Formula, Space group, Theory, Result
NaMg3AlMo5O20, "P-1, no. 2", r2SCAN, average partial charge on sodium by Bader partitioning 0.91 e; average partial charge on magnesium by Bader partitioning 1.78 e; average partial charge on aluminum by Bader partitioning 2.61 e; average partial charge on molybdenum by Bader partitioning 2.76 e; average partial charge on oxygen by Bader partitioning -1.13 e
MoPd3, "R-3m, no. 166", r2SCAN, average partial charge on molybdenum by Bader partitioning 0.58 e; average partial charge on palladium by Bader partitioning -0.19 e